Computed values

r2SCAN gives Ti6NbAl5 in Cmmm, orthorhombic (biaxial ε∥ = +2.4%, (010) plane) a volume of 16.8 Å³ per atom.
PET-OMat-S (machine-learned potential) gives NbB12 in Fm-3m, cubic a volume of 7.6 Å³ per atom.